## La$_2$H$_2$Cl$_3$I (space group P3m1, trigonal), neutral interstitial Cl (Cl$_{i}$), supercell of 32 atoms
PBEsol+D3(BJ) results
cell spin magnetic moment: 1 μB
maximum atom-resolved spin moment: 0.394 μB

## ferroelectric LiTaO$_3$, Sc at the Li position (Sc$_{Li}$), substituted fraction x = 1/8
r2SCAN+rVV10 results
remark: doubtful: the moment doesn't fit the electron count, so bands are partly filled on this k-mesh
cell spin magnetic moment: 0.741 μB
maximum atom-resolved spin moment: 0.121 μB

## Ba$_3$LaFe$_2$O$_9$ (space group P$\bar{3}$m1, trigonal), neutral interstitial La (La$_{i}$), supercell of 30 atoms
HSEsol results
cell spin magnetic moment: 13 μB
maximum atom-resolved spin moment: 4.074 μB

## MgAl$_2$O$_4$ (space group I4$_1$/amd, tetragonal), Mn at the Mg position (Mn$_{Mg}$), substituted fraction x = 1/4
r2SCAN results
cell spin magnetic moment: 5 μB
maximum atom-resolved spin moment: 4.443 μB

## FeIn$_2$Se$_4$ (space group I$\bar{4}$, tetragonal), Cu at the Fe position (Cu$_{Fe}$), substituted fraction x = 1/5
BEEF-vdW results
cell spin magnetic moment: 17 μB
maximum atom-resolved spin moment: 3.338 μB

## Zr2Sn2S7Se (space group P3m1), Br substituting for S (site 5 of 7), 3.57% Br
EV93 results
remark: doubtful
cell spin magnetic moment: 0.473 μB
maximum atom-resolved spin moment: 0.099 μB

## Ca$_3$CoMnO$_6$ (space group R$\bar{3}$c, rhombohedral), neutral missing O atom (V$_{O}$), supercell of 44 atoms
BEEF-vdW results
cell spin magnetic moment: 24 μB
maximum atom-resolved spin moment: 3.179 μB

## Sr$_3$Sn$_2$O$_7$ (space group Cmcm, orthorhombic), As at the O position (As$_{O}$) (site 1 of 4), substituted fraction x = 1/28
r2SCAN+rVV10 results
cell spin magnetic moment: 1 μB
maximum atom-resolved spin moment: 0.435 μB